Calculated properties

transition-state theory on optB88-vdW//r²SCAN+rVV10 predicts that bis(ethylcyclopentadienyl)ruthenium adsorbed on a full inhibitor layer of (diethylamino)trimethylsilane (bound by SiMe3(NEt2) + H* → SiC3H9* + C4H11N; 2.8 per nm²) on amorphous SiO2 with 4.1 OH per nm² (1.45 nm² cell, gas at 10 Pa) (remark: not checked against measurements; one patch of a glass that a learned potential made; the slab has a lower form; with estimated vibrations) has a common logarithm of the fraction of sites occupied by the intact molecule at equilibrium at 250 °C, disregarding reactions of -6.9.